DFT results

Formula	Symmetry	System	Method	Result
indium gallium aluminum oxide In2GaAlO6	#187	Ge at the Al position (Ge(Al)), 1 in every 4 substituted	PET-OMat-S (machine-learned potential)	substitution energy 4.2 eV
Al2SSe	#31	(100) surface, film thickness 3.7 Å	r²SCAN	ionization potential 5.8 eV